DFT results

At the SCAN+rVV10 level, MgCu2SnSe2S2 (P222) (2 + 2 superlattice) shows a DOS within ~0.4 eV of EF of 0.204 states/eV per atom.

According to PBEsol, orthorhombic In4AlBP2Bi4 (C222) (2/2 superlattice) has a DOS within ~0.4 eV of EF of 0.130 states/eV per atom.